Computed values

1. bare MgO(100), surface Mg atom (bonded to 5 O, and to C of the adsorbate; level with the adsorbate-free surface's top heavy atom) beside intact adsorbed AlMe3, coverage 0.71 per nm²: PBEsol ΔSCF on r2SCAN+rVV10 geometries (remark: its lab check passed, but had no case like this; its calibration, in a metal, may not carry over) Mg 2p3/2 BE (vs. E$_{vac}$ of the adsorbate-free surface, one-point calibration to experiment) 53.65 eV